Computed values

compound	symmetry	case	method	remark	result	experiment
orthorhombic Sr2CuGe	Amm2	-	DFT (PBEsol)	-	resistivity ρ at 300 K 46.1 μΩ cm	-
tetragonal TiAg2	P4/nmm	-	SevenNet-l3i5 (machine-learned potential)	-	elastic modulus C44 43.25 GPa; Poisson's ratio νH in the Hill approximation 0.369; polycrystalline P-wave velocity 4.167 km s⁻¹; vt (polycrystal) 1.896 km s⁻¹; ΘD (elastic) 242.9 K	-
MgCdO2	R-3m	-	WC	doubtful: it includes the strain energy of another functional's geometry	E_form -1.87 eV atom⁻¹	-
tetragonal CuAuIn4	P4/mmm	-	LAK	doubtful: it includes the strain energy of another functional's geometry	E_form -0.14 eV atom⁻¹	-
trigonal BaMnWO6	P312	-1% uniaxial strain along [11-20]	PBEsol+U	-	calculated E_gap 2.20 eV	-
trigonal CaYCu2Ge2	P-3m1	-	SG4	-	E_form -0.61 eV atom⁻¹	-
KH2SI	Pmma	-	PET-OMat-S (machine-learned potential)	-	volume 31.7 Å3/atom	-
YHf2N3	P-3m1	-	r2SCAN meta-GGA	-	calculated E_gap 0.00 eV	-
tetragonal Li2TlBiO4	I-42m	-	RPA@r²SCAN	-	E_form -1.38 eV atom⁻¹	-
tetragonal YScIn2N4	P4mm	-2% uniaxial strain along [001]	PET-OMAD-S (machine-learned potential)	-	strain-induced change in total energy 3.945 meV atom⁻¹; tension-positive uniaxial stress -5.073 GPa	-
hexagonal CaZnOS	P63mc	+0.75% uniaxial strain along [11-20]	r2SCAN meta-GGA	-	strain-induced change in total energy 0.317 meV atom⁻¹; tension-positive uniaxial stress 0.780 GPa	-
AgBS2	I-42d	-3% biaxial strain in the (001) plane	M06-HF	-	calculated direct gap Eg,dir 7.969 eV	-
Ag4SnSb	P4mm	-	r2SCAN meta-GGA	-	volume 20.8 Å3/atom	-
orthorhombic ZnCd4SSe4	Imm2	-	DFT (PBEsol)	-	E_form -0.59 eV atom⁻¹	-
rhombohedral CsBiTe2	R3m	-	DFT (PBEsol)	-	calculated direct gap Eg,dir 1.254 eV	-
cubic LiAg3ZrSe4	P-43m	-	SevenNet-l3i5+D3(BJ) (machine-learned potential)	without LO-TO splitting	maximum zone-center phonon frequency (no LO-TO splitting) 228 1/cm	-
monoclinic SrPb5Te6	C2/m	-	HSE06 hybrid DFT	-	calculated E_gap 1.53 eV	-
L12 MnPt3	Pm-3m	-1.6% biaxial strain in the (110) plane	PBEsol+SOC	-	density of states within about 0.2 eV of the Fermi energy 0.853 states/eV per atom; max. atomic spin moment ms 3.665 μ_B; largest absolute orbital contribution to an atom's magnetic moment 0.021 μ_B	unstrained MnPt3 (Cu3Au type, Pm-3m): ordered moment = 3.64 μB (for Mn)
monoclinic V4Mo2N3	C2	-	HSE06 hybrid DFT	-	ΘD (elastic) 669.8 K	-
orthorhombic CoMo3	Immm	+1% uniaxial strain along [001]	EAM (force field)	without LO-TO splitting	maximum zone-center phonon frequency (no LO-TO splitting) 264 1/cm	-
orthorhombic Ga5N2As3	Imm2	on the lattice of Ga5N2P3	PET-OMAD-S (machine-learned potential)	-	lowest q = 0 optical phonon frequency ν_opt (minus sign if imaginary) 44.17 1/cm	-
trigonal BaSrPd2P2	P-3m1	-	DFT (PBEsol)	-	lowest q = 0 optical phonon frequency ν_opt (minus sign if imaginary) 72.15 1/cm; basal-plane resistivity due to electron-phonon scattering at room temperature 24.35 μΩ cm; phonon-limited resistivity along the c axis at room temperature 775.4 μΩ cm; λep 0.603; electronic mean free path ℓ at room temperature 5.675 nm	-
AuCd-type MoPt	-	-	MEAM (force field)	-	volume 14.8 Å3/atom	-
tetragonal Nb3MoRu2	P4/mmm	-	HSE06 hybrid DFT	-	calculated E_gap 0.00 eV	-
trigonal KNaTeBr6	P312	+0.5% uniaxial strain along [11-20]	r2SCAN meta-GGA	without LO-TO splitting	maximum zone-center phonon frequency (no LO-TO splitting) 195 1/cm	-
tetragonal RbBr2	I4/mmm	-	HSE06 hybrid DFT	-	E_form -1.33 eV atom⁻¹	-
Ru2PtNi	P4mm	-	DFT (PBEsol)	-	direction-averaged ρλ 5.065 10⁻¹⁶ Ω m²; ρ0λ within the basal plane 4.346 10⁻¹⁶ Ω m²; product of resistivity and electron mean free path along the c direction 7.571 10⁻¹⁶ Ω m²; Poisson's ratio νH in the Hill approximation 0.274; polycrystalline P-wave velocity 5.881 km s⁻¹; vt (polycrystal) 3.282 km s⁻¹	-
tetragonal Na2CdSnSe4	I-4	-	DFT-LDA	-	calculated E_gap 1.18 eV	-
ZrAgAl	P-6m2	+1.5% uniaxial strain along [0001]	r2SCAN meta-GGA	without LO-TO splitting	maximum zone-center phonon frequency (no LO-TO splitting) 314 1/cm	-
CrB-type NiB	-	-4.5% uniaxial strain along [010]	HISS	-	density of states within about 0.2 eV of the Fermi energy 0.176 states/eV per atom; mean Fermi speed 7.103 10⁵ m/s; strain-induced change in total energy 22.02 meV atom⁻¹; tension-positive uniaxial stress -21.13 GPa	-
cubic Zr3SnO8	P-43m	-	rigid-ion Morse (force field)	-	volume 11.1 Å3/atom	-
hexagonal Ba2Zn2Sb2O	P63/mmc	-	HSE06 hybrid DFT	-	calculated direct gap Eg,dir 1.347 eV	-